Calculations on alpha-Ga2O3 (R-3c) (+3% biaxial strain in the (0001) plane) with GFN1-xTB (tight binding) yield a ΔE vs. the undeformed cell of 16.49 meV per atom and an avg. in-plane stress (+ = tension) of 8.092 GPa.
With PET-OMat-S (machine-learned potential), we obtain for Fe5NiO8 (No. 166) (+1% biaxial strain in the (0001) plane) (remark: not the ground state) a ΔE vs. the undeformed cell of 1.890 meV per atom and an avg. in-plane stress (+ = tension) of 2.812 GPa.
With DFT-PBE, we obtain for rutile GeO2 (+1.6% biaxial strain in the (001) plane) a ΔE vs. the undeformed cell of 4.071 meV per atom and an avg. in-plane stress (+ = tension) of 4.429 GPa.
Calculations on CuAlCl2Br2 (Cm) (-2% uniaxial strain along [010]) with PBE+D3(BJ) yield a ΔE vs. the undeformed cell of 2.211 meV per atom and a σ_uniaxial (tensile > 0) of -1.494 GPa.
Calculations on chalcopyrite ZnGeAs2 (+1.5% uniaxial strain along [001], other dimensions held) with DFT (LDA) yield a ΔE vs. the undeformed cell of 1.742 meV per atom and a σ_uniaxial (tensile > 0) of 1.649 GPa.
Calculations on MnFeAl2 (No. 123) (-0.5% uniaxial strain along [100]) with PET-OMat-S (machine-learned potential) yield a ΔE vs. the undeformed cell of 0.175 meV per atom and a σ_uniaxial (tensile > 0) of -0.858 GPa.
With PET-MAD-S 1.6 (machine-learned potential), we obtain for ordered Rb0.5Na0.5LiO (No. 31) (+1.2% uniaxial strain along [001]) a ΔE vs. the undeformed cell of 0.180 meV per atom and a σ_uniaxial (tensile > 0) of 0.297 GPa.
Calculations on CdI2-type MgCl2 (+1.5% biaxial strain in the (0001) plane, other dimensions held) with PET-OMat-S+D3(BJ) (machine-learned potential) yield a ΔE vs. the undeformed cell of 2.726 meV per atom and an avg. in-plane stress (+ = tension) of 1.303 GPa.
Calculations on antifluorite K2O (Fm-3m) (+1.6% uniaxial strain along [111]) with DFT-PBEsol yield a ΔE vs. the undeformed cell of 0.338 meV per atom and a σ_uniaxial (tensile > 0) of 0.361 GPa.
With MACE-MPA-0 (machine-learned potential), we obtain for MnSnNP (P3m1) (+0.5% uniaxial strain along [1-100]) a ΔE vs. the undeformed cell of 0.060 meV per atom and a σ_uniaxial (tensile > 0) of 0.227 GPa.
With DFT-PBEsol, we obtain for Sb2GeO5 (No. 36) (+0.75% shear strain between [100] and [001]) a ΔE vs. the undeformed cell of 0.026 meV per atom and a stress in shear of 0.099 GPa.
Calculations on Mg2Zn4SSe5 (No. 156) (+0.8% biaxial strain in the (0001) plane) with DFT (LDA) yield a ΔE vs. the undeformed cell of 1.020 meV per atom and an avg. in-plane stress (+ = tension) of 0.875 GPa.
Calculations on Al4PAsSb2 (Cm) (+1% biaxial strain in the (100) plane) with MACE-MPA-0+D3(BJ) (machine-learned potential) yield a ΔE vs. the undeformed cell of 2.023 meV per atom and an avg. in-plane stress (+ = tension) of 1.296 GPa.
Calculations on PtNi3 (No. 12) (-0.5% uniaxial strain along [001]) with PET-OMat-S (machine-learned potential) yield a ΔE vs. the undeformed cell of 0.232 meV per atom and a σ_uniaxial (tensile > 0) of -1.190 GPa.
With DFT-PBEsol, we obtain for GeSi2O6 (C222) (-2.25% uniaxial strain along [001]) a ΔE vs. the undeformed cell of 1.778 meV per atom and a σ_uniaxial (tensile > 0) of -1.658 GPa.
With vdW-DF-cx, we obtain for 2H-CuInO2 (P63/mmc) (+1.2% shear strain between [11-20] and [0001]) a ΔE vs. the undeformed cell of 0.076 meV per atom and a stress in shear of 0.143 GPa.